Calculated properties

potassium tetrafluoroargentate (I4/mcm, #140), neutral vacancy on the Ag sublattice, 24-atom supercell | HSE (remark: doubtful) | calculated maximum bandgap in the neighbourhood of the Fermi energy: 1.357 eV
CoGaZr(10-10) slab (P-62m, #189), 19.8-Å-thick slab | vdW-DF-cx (remark: doubtful: it includes the strain energy of another functional's geometry) | γ_surf: 2.35 J/m^2
zirconium(IV) fluoride (Ccce, #68), 2D sheet, layer count 3 | r²SCAN+D3(BJ)-ATM | electron affinity (EA): 4.07 eV
CdHg3Te7Zn3 (R3m, #160) | HISS | calculated maximum bandgap in the neighbourhood of the Fermi energy: 1.021 eV | calculated energy gap between occupied and unoccupied states: 1.021 eV
epsilon-tantalum(III) nitride (P-62m, #189), Cr replacing Ta (6-fold site), 11.1% Cr substitution | GGA-PBEsol (remark: doubtful: this method may have relaxed the cell to another structure than the given one) | D(E) averaged from about 0.4 eV below to about 0.4 eV above E_F: 0.256 states/eV per atom | spin polarisation near the Fermi level: 52.85 % | M_tot per cell: 1.413 Bohr magnetons | max. atomic spin moment m_s: 1.421 Bohr magnetons
I2La2Pb (P-3m1, #164) | SevenNet-l3i5+D3(BJ) (machine-learned potential) | cell volume per atom: 38.2 Å^3/atom
Cu3Au-type CrPt3, Sb replacing Cr, 1 out of 8 | GGA-PBEsol (remark: doubtful) | ΔE_sub: 0.54 eV
Al2CaZn2(100) slab (I4/mmm, #139), 8.2-Å-thick slab | r²SCAN (remark: doubtful) | D(E) averaged from about 0.2 eV below to about 0.2 eV above E_F: 0.425 states/eV per atom
Ag2BaS4V (I222, #23) | r²SCAN | net magnetic moment μ: 0.13 μB/atom
As2CaFeNi (I-4m2, #119) | r²SCAN (remark: not the ground state) | a: 4.022 Å | c-axis length: 10.51 Å | theoretical density: 5.950 g/cm^3 | average nearest-neighbor distance ⟨d_NN⟩: 2.525 Å | shortest interatomic distance d_min: 2.366 Å
zirconium(IV) oxide (C2/m, #12) | r²SCAN | formation energy from the elements: -3.62 eV atom⁻¹ [observed: ZrO2 (phase not stated): formation enthalpy -1097 kJ/mol (298 K)]
Se4Ti3 (P63/m, #176), C replacing Se (6-fold site), 1 out of 16 | DFT-LDA (remark: doubtful: it includes the strain energy of another functional's geometry) | ΔE_sub: 2.55 eV
AgAlLiSe4Sr (C2, #5) | r²SCAN (remark: doubtful: it includes the strain energy of another functional's geometry) | E_mix (ref. SrAg2AlSe4 and SrLi2AlSe4, both I222): -21.27 meV/atom
BaPtSr (F-43m, #216), Al replacing Pt, 1 out of 8 | HSE (remark: doubtful: the moment doesn't fit the electron count, so bands are partly filled on this k-mesh) | calculated energy gap between occupied and unoccupied states: 0.000 eV | M_tot per cell: 1.75 Bohr magnetons | max. atomic spin moment m_s: 0.070 Bohr magnetons
Ca2FeP2Ru3Si2 (C2, #5) | mBEEF | D(E) averaged from about 0.4 eV below to about 0.4 eV above E_F: 0.481 states/eV per atom
Ag2RaSe4Si (I222, #23) | GGA-PBEsol (remark: without LO-TO splitting) | highest Γ-point phonon frequency: 406 cm-1
PdRh2 (P-3m1, #164), neutral vacancy on the Rh sublattice, 27-atom host supercell, Pd-rich regime | HSE (remark: doubtful: it includes the strain energy of another functional's geometry) | formation enthalpy: 1.61 eV
ordered Ta0.4375Nb0.5625 (Pm-3m, #221), neutral vacancy on the Ta sublattice (site 3 of 3), 32-atom supercell | GGA-PBEsol | D(E) averaged from about 0.4 eV below to about 0.4 eV above E_F: 1.200 states/eV per atom
BiNa2Rb(010) slab (Pmmn, #59), 10.8-Å-thick slab | HSE | calculated smallest valence-to-conduction band gap at the same k-point: 0.528 eV
GaI4K2Na (P2/m, #10), neutral Ga-on-I antisite defect (next to 2 Ga, 3 K and 1 Na), 32-atom simulation cell, with respect to the elemental phases | SCAN (remark: doubtful: it includes the strain energy of another functional's geometry) | formation enthalpy: 4.48 eV
Mg8Pt6Sc(11-20) slab (R-3, #148), 7.7-Å-thick slab | r²SCAN | average nearest-neighbor distance ⟨d_NN⟩: 2.613 Å | distance between the top and bottom atomic planes of the slab: 6.255 Å | shortest interatomic distance d_min: 2.533 Å
NaHS (R3m), (11-20) surface, 15.5 Å film | r²SCAN | γ_surf: 0.30 J/m^2
GePtZr2, (010) slab, ca. 8 Å thick, in the ordered crystal's own setting, outermost Pt sites occupied by Au | HISS | workfunction: 3.83 eV
GeN2SiV4(11-20) slab (P-6m2, #187), 7.3-Å-thick slab | r²SCAN | γ_surf: 1.98 J/m^2